DFT results

optB88-vdW gives rhombohedral ZrNb3C4 (#166) (-1% isotropic strain within the (0001) plane) a DOS near EF (about ±0.2 eV) of 0.316 states/eV per atom. PBE gives tetragonal Al2Rh (#123) (constrained to the Al2Cu lattice) a DOS near EF (about ±0.2 eV) of 0.437 states/eV per atom and a mean Fermi speed of 7.094 10⁵ m/s. PBEsol gives TiRu (Pm-3m) (on the lattice of ZrRu) a DOS near EF (about ±0.2 eV) of 0.287 states/eV per atom. PBEsol predicts that orthorhombic CaMnBiBr (#25) (remark: not the ground state; doubtful) has a DOS near EF (about ±0.2 eV) of 0.264 states/eV per atom and a spin polarization P close to the Fermi level of -54.01 %. PBEsol gives tetragonal SrCaTa2O6 (#121) (+1.5% isotropic strain within the (110) plane) a DOS near EF (about ±0.2 eV) of 0.266 states/eV per atom, a strain-induced change in total energy of 7.877 meV/atom and a mean biaxial stress (tension positive) of 6.464 GPa. PBEsol predicts that GaAlNAs (P3m1) (-1% biaxial strain in the (0001) plane) has a DOS near EF (about ±0.2 eV) of 0.139 states/eV per atom, a strain-induced change in total energy of 1.751 meV/atom, a mean biaxial stress (tension positive) of -1.873 GPa and a mean Fermi speed of 4.363 10⁵ m/s. r2SCAN predicts that tetragonal AgTlS2 (#119) has a DOS near EF (about ±0.2 eV) of 0.748 states/eV per atom and a mean Fermi speed of 4.051 10⁵ m/s. PBEsol predicts that tetragonal TaVP2 (#123) (remark: not the ground state) has a DOS near EF (about ±0.2 eV) of 0.936 states/eV per atom, a mean Fermi speed of 3.856 10⁵ m/s, a spin polarization P close to the Fermi level of 28.90 % and a maximum site-projected spin moment of 0.843 μB. revPBE predicts that MoNiP2 (P-3m1) (+1.6% biaxial strain in the (0001) plane) has a DOS near EF (about ±0.2 eV) of 0.289 states/eV per atom. MS2 gives an isolated sheet of niobium disulphide (NbS2) a DOS near EF (about ±0.2 eV) of 0.845 states/eV per atom. r2SCAN predicts that L21 Ni2MgSn has a DOS near EF (about ±0.2 eV) of 0.502 states/eV per atom and a mean Fermi speed of 6.516 10⁵ m/s. r2SCAN predicts that Sc6BSnSi (P-6) has a DOS near EF (about ±0.2 eV) of 1.314 states/eV per atom. PBE+SOC predicts that tetragonal tantalum digermanide (TaGe2) (#139) has a DOS near EF (about ±0.2 eV) of 0.283 states/eV per atom and a mean Fermi speed of 7.636 10⁵ m/s. PBE+SOC predicts that hexagonal close-packed molybdenum has a DOS near EF (about ±0.2 eV) of 1.343 states/eV per atom, a mean Fermi speed of 4.941 10⁵ m/s and a total energy with respect to the body-centered cubic phase of 438.9 meV/atom. r2SCAN predicts that tetragonal Pb2HgSn2Te5 (#99) (biaxially strained by +2% in the (001) plane, cell otherwise fixed) (remark: doubtful: the k-mesh, or the interpolation on it, may be too coarse) has a DOS near EF (about ±0.2 eV) of 0.308 states/eV per atom, a strain-induced change in total energy of 8.360 meV/atom and a mean biaxial stress (tension positive) of 2.007 GPa. rev-vdW-DF2 predicts that trigonal Ge2SbGaTe5 (#156) (+0.75% isotropic strain within the (0001) plane) has a DOS near EF (about ±0.2 eV) of 0.287 states/eV per atom. LDA gives rhombohedral elemental antimony (#166) (remark: doubtful: the k-mesh, or the interpolation on it, may be too coarse) a DOS near EF (about ±0.2 eV) of 0.084 states/eV per atom. PW91 predicts that trigonal Sn3Ge5 (#156) has a DOS near EF (about ±0.2 eV) of 0.122 states/eV per atom. revPBE gives tetragonal ScAu2 (#139) a DOS near EF (about ±0.2 eV) of 0.367 states/eV per atom and a mean Fermi speed of 5.693 10⁵ m/s. r2SCAN predicts that monoclinic NaLiSn4As4 (#10) (-1.6% isotropic strain within the (001) plane) has a DOS near EF (about ±0.2 eV) of 0.249 states/eV per atom, a strain-induced change in total energy of 4.984 meV/atom and a mean biaxial stress (tension positive) of -2.076 GPa. PBEsol predicts that rhombohedral Nb3V3GaGe (#146) has a DOS near EF (about ±0.2 eV) of 1.567 states/eV per atom. PBE predicts that orthorhombic In2BSb3 (#44) (ε_[001] = +2.4%, uniaxial) has a DOS near EF (about ±0.2 eV) of 0.073 states/eV per atom. LDA predicts that trigonal CoNi2Si6 (#164) (+0.75% isotropic strain within the (0001) plane) has a DOS near EF (about ±0.2 eV) of 0.203 states/eV per atom. r2SCAN gives cubic BaMoO3 a DOS near EF (about ±0.2 eV) of 0.378 states/eV per atom. r2SCAN predicts that orthorhombic Ta2GeSi3 (#38) has a DOS near EF (about ±0.2 eV) of 0.262 states/eV per atom. PBE+rVV10L predicts that Mn2As (P4/nmm) (spins alternating (110) planes) has a DOS near EF (about ±0.2 eV) of 0.657 states/eV per atom, a spin polarization P close to the Fermi level of 32.51 % and a maximum site-projected spin moment of 3.037 μB. Experiment gives Mn2As (P4/nmm) an ordered moment of 3.7 μB (for Mn, site I, neutron diffraction). PBE gives orthorhombic WMoN2 (#25) (biaxially strained by +1% in the (010) plane, cell otherwise fixed) a DOS near EF (about ±0.2 eV) of 0.515 states/eV per atom, a mean Fermi speed of 5.547 10⁵ m/s, a strain-induced change in total energy of 4.948 meV/atom and a mean biaxial stress (tension positive) of 7.497 GPa. rev-vdW-DF2 gives HfNbTe4 (P2/m) a DOS near EF (about ±0.2 eV) of 0.592 states/eV per atom. PBEsol predicts that Pd2Si (Fm-3m) has a DOS near EF (about ±0.2 eV) of 0.580 states/eV per atom and a mean Fermi speed of 5.597 10⁵ m/s. WC gives Ni3Ag3Sn2 (Pm) a DOS near EF (about ±0.2 eV) of 0.497 states/eV per atom. rSCAN gives tetragonal CdZnO2 (#123) (pressure: 1 GPa) a DOS near EF (about ±0.2 eV) of 0.067 states/eV per atom. optB88-vdW predicts that an isolated sheet of hafnium silicon telluride (HfSiTe) (isotropic in-plane strain of +0.5%) (remark: doubtful) has a DOS near EF (about ±0.2 eV) of 0.294 states/eV per atom.